Calculated properties

rock salt InN, +0.75% biaxial strain in the (001) plane; DFT-PBEsol (remark: doubtful); density of states within about 0.2 eV of the Fermi level 0.025 states/eV per atom
ZrTaSe4, sheet, +3.2% biaxial strain in its plane; DFT-PBE; density of states within about 0.2 eV of the Fermi level 0.458 states/eV per atom
TaV4Mo (F-43m); DFT-PBEsol (remark: doubtful); density of states within about 0.2 eV of the Fermi level 0.462 states/eV per atom
PtAu2NiSi4 (Pm, No. 6); AM05; density of states within about 0.2 eV of the Fermi level 0.288 states/eV per atom
Lu (P6_3/mmc, No. 194), at 2 GPa; DFT-PBEsol; density of states within about 0.2 eV of the Fermi level 1.594 states/eV per atom; Drude plasma energy (mean over directions) 4.566 eV; Drude plasma energy (in the basal plane) 3.864 eV; Drude plasma energy (along c) 5.717 eV; resistivity times mean free path, ρλ (mean over directions) 9.085 10⁻¹⁶ Ω m²; resistivity times mean free path, ρλ (in the basal plane) 12.99 10⁻¹⁶ Ω m²
ZrTi5 (P-6m2, No. 187); DFT-r2SCAN; density of states within about 0.2 eV of the Fermi level 0.880 states/eV per atom
SnSi4C3Ge2 (R3m, No. 160); WC; density of states within about 0.2 eV of the Fermi level 0.124 states/eV per atom
SrFe2ZrO6 (P4/mmm, No. 123), at 9 GPa; DFT-r2SCAN; density of states within about 0.2 eV of the Fermi level 0.321 states/eV per atom; spin polarisation near the Fermi level -83.82 %; largest spin moment on one atom 0.928 μB
Au3In2Sn (C2/m, No. 12); PBE+D3; density of states within about 0.2 eV of the Fermi level 0.295 states/eV per atom
Hf4Al2CN (P-3m1); PW91; density of states within about 0.2 eV of the Fermi level 0.361 states/eV per atom
Ge2PbC3 (P3m1), -2.25% uniaxial strain along [0001]; DFT (LDA); density of states within about 0.2 eV of the Fermi level 0.123 states/eV per atom; energy relative to the unstrained cell 7.454 meV/atom; uniaxial stress, positive in tension -8.161 GPa
Hf3VN4 (Imm2, No. 44); DFT (LDA); density of states within about 0.2 eV of the Fermi level 0.407 states/eV per atom
B2 YZn (Pm-3m), +2% biaxial strain in the (111) plane; DFT-PBE; density of states within about 0.2 eV of the Fermi level 1.127 states/eV per atom; mean Fermi velocity 3.075 10⁵ m/s; energy relative to the unstrained cell 7.123 meV/atom; mean in-plane stress, positive in tension 2.460 GPa
MoReS2Se2 (P-6m2, No. 187), -1.6% biaxial strain in the (0001) plane; DFT-r2SCAN; density of states within about 0.2 eV of the Fermi level 0.303 states/eV per atom
ZnTlGe (P63mc); PW91; density of states within about 0.2 eV of the Fermi level 0.434 states/eV per atom
Ta4WC5 (I4/m, No. 87), +4.5% uniaxial strain along [001], other dimensions held; DFT-PBE; density of states within about 0.2 eV of the Fermi level 0.376 states/eV per atom; uniaxial stress, positive in tension 24.14 GPa